First-principles data

r2SCAN+rVV10 predicts that the post-perovskite MgGeO₃ (1 3 0) surface [Cmcm] has a surface energy γ of 1.42 J/m².

r2SCAN+U predicts that NaCrF₄ [P2₁/c] has a calculated minimum direct energy gap of 3.60 eV.

r2SCAN+rVV10 gives BiGa₂S₄ [P4/nnc] a D_calc of 4.71 g/cm³, an energy relative to the most stable decomposition products of -27 meV/atom and a cohesive energy per atom of 3.71 eV per atom.

r2SCAN predicts that SrTiO₃ [R3̄] has a D_calc of 4.61 g/cm³, an energy relative to the most stable decomposition products of 126 meV/atom and a cohesive energy per atom of 6.33 eV per atom. Experiment gives SrTiO3 (Pm-3m) a density of 5.13 g/cm³ (synthetic).